DFT results

With r²SCAN+rVV10, we obtain for rhombohedral Ta₄Ag₂O₁₁ (No. 167) a crystallographic density D_x of 9.08 g/cm³, an energy relative to competing phases of -4 meV/atom and a cohesive energy (E_coh) of 6.82 eV/atom.

Calculations on trigonal gadolinium(II) oxide (GdO) (No. 156) with r²SCAN+rVV10 (remark: the magnetic order is undecided) yield a maximum local magnetic moment of 7.68 Bohr magnetons, a magnetization of 0.18 T, an unsigned degree of spin polarisation at E_F of 8 % and a magnetic energy difference ΔE = E_other − E_FM (lowest-energy other order) of -7 meV per magnetic atom.

With r2SCAN, we obtain for FeNi9Ga2 (P-3m1) a compression modulus of 206 GPa.

Calculations on Cr8PaTiSn7As7O48 (C2) with r²SCAN+U yield a compression modulus of 221 GPa.